Computed values

Compound; Theory; Remark; Result
amorphous Ta0.6Ga0.4O2.1/4H-SiC interface; r²SCAN with hybrid band edges; a learned potential made the glass; valence band lineup (4H-SiC measured from Ta0.6Ga0.4O2.1) 2.445 eV
crystalline MoTaN2–amorphous HfO2 interface, interfacial oxygen 7 nm⁻²; DFT-r2SCAN; a learned potential made the glass; Φ_m of the separated electrode 6.613 eV
hexagonal Hf(0001)/MAX-phase V2GaC(0001) junction; r²SCAN+rVV10; -; "work of separation (WoS) 4.40 J/m^2; smallest cross-interface atomic separation 2.58 Å; work function of Hf minus that of V2GaC -0.41 eV"
hexagonal MnAs(10-11)/cubic BeS(110) junction; r²SCAN+rVV10; this method failed a lab check: work of separation; work of separation (WoS) 0.62 J/m^2
cubic TiN(100)/hexagonal BN(0001) junction; r²SCAN+rVV10; this method failed a lab check: work of separation; work of separation (WoS) 0.47 J/m^2
Pd3Cr–amorphous SiO2 interface; r²SCAN with HSE06 band edges; "a learned potential made the glass; doubtful"; Schottky barrier Φ_p 4.654 eV
chalcopyrite CuAlTe2(001)/trigonal HfS2(0001) heterointerface; r²SCAN+rVV10 with HSE06 band edges; -; "valence band lineup (CuAlTe2 measured from HfS2) 0.80 eV; conduction band lineup (CuAlTe2 measured from HfS2) 1.07 eV"
C15 PrMg2(100)/tetragonal AlGaAs2(001) [zincblende (100)] junction; r²SCAN+rVV10; this method failed a lab check: work of separation; work of separation (WoS) 1.95 J/m^2
tetragonal NbAs(103)/tetragonal ZnCN2(110) junction; r²SCAN+rVV10; -; "smallest cross-interface atomic separation 2.23 Å; interface dipole -0.46 eV"
Pbam Ru5Si3(010) on R-3m Sr2NI(0001); r²SCAN+rVV10; this method failed a lab check: work of separation; work of separation (WoS) 0.57 J/m^2
rhombohedral Ni3S2(10-11)/cubic MgAl2O4(100) interface; r²SCAN+rVV10 with HSE06 band edges; this method failed a lab check: a barrier's change between two metals on one substrate; "Schottky barrier Φ_n 3.23 eV; Schottky barrier Φ_p 4.04 eV"
half-Heusler TmNiSb(110)/hexagonal BN(0001) junction; r²SCAN+rVV10; -; "work of separation (WoS) 0.40 J/m^2; smallest cross-interface atomic separation 2.99 Å; interface dipole 0.89 eV"